Computed values

At the PBEsol level, a neutral Al$_\text{As}$ center (site 1 of 3) in AlIn$_{6}$P$_{4}$As$_{3}$ in Cm (42-atom cell, from the pure elements) shows a defect formation energy of 2.28 eV.

At the PBEsol level, a neutral V$_\text{Te}$ center (site 4 of 4) in Zn$_{6}$CdSe$_{3}$Te$_{4}$ in R3m (42-atom cell, from the pure elements) (remark: doubtful: it relaxed to a cell whose proportions differ from the given one's by over 8%) shows a defect formation energy of 3.03 eV.

According to r2SCAN, a neutral V$_\text{Se}$ center (next to 1 Cd and 3 Mg) in Cd$_{4}$Mg$_{2}$S$_{3}$Se$_{3}$ in P3m1 (48-atom cell, from the pure elements) has a defect formation energy of 3.85 eV.

According to r2SCAN, a neutral Hf-on-Nb antisite in Hf2NbAg in P4/mmm (32-atom cell, from the pure elements) has a defect formation energy of 0.32 eV.

According to r2SCAN+D4, a neutral In$_\text{Ba}$ center in In$_{2}$BaSb in P4mm (32-atom cell, from the pure elements) has a defect formation energy of 2.73 eV.

According to LDA, neutral Liᵢ in Rb₂KOCl in Cmcm (30-atom cell, from the pure elements) (remark: doubtful: it includes the strain energy of another functional's geometry) has a defect formation energy of -0.27 eV.

At the optPBE-vdW level, a neutral Cu$_\text{i}$ center in Sn$_{4}$Cu$_{5}$Au in P1 (30-atom cell, from the pure elements) (remark: doubtful: it includes the strain energy of another functional's geometry) shows a defect formation energy of 0.21 eV.

According to optB88-vdW, a neutral C$_\text{i}$ center in CuIrMg$_{4}$ in P4/mmm (24-atom cell, from the pure elements) (remark: doubtful: it includes the strain energy of another functional's geometry) has a defect formation energy of 1.97 eV.

At the HSE06 level, neutral antisite vanadium on the Cr sublattice in GaCrV$_{2}$O$_{6}$ in R3 (40-atom cell, from the pure elements) (remark: doubtful: it includes the strain energy of another functional's geometry) shows a defect formation energy of -1.07 eV.

According to HSE06, a neutral O$_\text{i}$ center in AlAg in P2$_{1}$/m (32-atom cell, Ag-rich) (remark: doubtful: it includes the strain energy of another functional's geometry) has a defect formation energy of -2.80 eV.

At the PET-MAD-S 1.6 (machine-learned potential) level, a neutral V$_\text{S}$ center (site 2 of 6) in HgCd$_{7}$S$_{6}$Te$_{2}$ in P3m1 (48-atom cell, from the pure elements) shows a defect formation energy of 2.94 eV.

According to PBEsol, a neutral V$_\text{Ge}$ center (4-fold site) in Rh$_{4}$HfLa$_{2}$Ge$_{3}$ in P$\bar{4}$m2 (30-atom cell, from the pure elements) has a defect formation energy of 3.13 eV.

At the r2SCAN level, a neutral V$_\text{Mg}$ center (next to 6 Ga and 6 Mg) in GaMg$_{2}$ in R32 (24-atom cell, Ga-rich) (remark: doubtful) shows a defect formation energy of 0.21 eV.

According to MACE-MPA-0 (machine-learned potential), a neutral V$_\text{O}$ center (next to 1 Si) in Cd$_{4}$GeSiO$_{8}$ in P2/m (28-atom cell, from the pure elements) has a defect formation energy of 3.50 eV.

At the HSE06 level, a neutral H$_\text{i}$ center in PtSeTe in C2/m (36-atom cell, from the pure elements) (remark: doubtful: it includes the strain energy of another functional's geometry) shows a defect formation energy of 0.67 eV.

According to r2SCAN+SOC, a neutral Zn vacancy (site 3 of 4) in Mg3IrZn8 in P3m1 (36-atom cell, from the pure elements) (remark: doubtful: it includes the strain energy of another functional's geometry) has a defect formation energy of 0.35 eV.

At the PBEsol level, a neutral V$_\text{S}$ center in mercury sulfide in P4$_{2}$/mnm (32-atom cell, Hg-rich) shows a defect formation energy of 1.04 eV.

According to PET-OMat-S (machine-learned potential), a neutral V-on-Zr antisite in Zr2VCo3 in R-3m (24-atom cell, from the pure elements) has a defect formation energy of 0.80 eV.

According to PBEsol, a neutral Ga$_\text{La}$ center in Ga$_{3}$Au$_{4}$La$_{2}$Sb in P$\bar{4}$m2 (30-atom cell, from the pure elements) has a defect formation energy of 3.63 eV.

According to r2SCAN, a neutral Cu$_\text{Y}$ center in CuYAs$_{2}$ in C2/m (32-atom cell, from the pure elements) has a defect formation energy of 5.05 eV.

According to MS-B86bl, a neutral In-on-Sc antisite (12-fold site) in Sc5InAl2 in I4/mcm (32-atom cell, from the pure elements) (remark: doubtful: it includes the strain energy of another functional's geometry) has a defect formation energy of 0.32 eV.

According to r2SCAN, a neutral O$_\text{i}$ center in NiCo$_{6}$Ir in P$\bar{6}$m2 (24-atom cell, from the pure elements) has a defect formation energy of 0.21 eV.

According to PET-MAD-S 1.6 (machine-learned potential), a neutral Mo vacancy (site 2 of 7) in W3Mo13 in Amm2 (32-atom cell, Mo-rich) has a defect formation energy of 2.89 eV.

At the r2SCAN+rVV10 level, a neutral Ni-on-Zr antisite in Zr2NiAsP in P63/mmc (30-atom cell, from the pure elements) shows a defect formation energy of 3.29 eV.